Formula	Symmetry	Functional	Result
ordered Zn₂BeSn₁.₂₅Si₁.₇₅N₆	P1, No. 1	DFT-HSE06	calculated lowest direct bandgap 3.65 eV; calculated band-gap energy (incl. SOC) 3.53 eV
ordered Ba₀.₅Ca₅.₅Si₂Se₅	P2₁/m, No. 11	DFT-HSE06	calculated lowest direct bandgap 1.21 eV; calculated band-gap energy (incl. SOC) 1.21 eV
Bi₃Al₅O₁₂	Ia3̄d, No. 230	DFT-HSE06	calculated lowest direct bandgap 4.59 eV; calculated band-gap energy (incl. SOC) 3.81 eV
BeGaB₃O₇	C2/m, No. 12	DFT-HSE06	calculated lowest direct bandgap 6.44 eV; calculated band-gap energy (incl. SOC) 6.32 eV; crystal density 4.09 g/cm^3; energy above the convex hull of competing phases 21 meV/atom
LiMgTeBr	Pca21	DFT-HSE06	calculated lowest direct bandgap 3.78 eV
Li₃TaSe₄	C2/c, No. 15	DFT-HSE06	calculated lowest direct bandgap 1.74 eV; calculated band-gap energy (incl. SOC) 1.64 eV
Al₂CS	Pm, No. 6	DFT-HSE06	calculated lowest direct bandgap 2.63 eV
SnV₂I₆	P3̄m1, No. 164	DFT-HSE06	calculated lowest direct bandgap 3.01 eV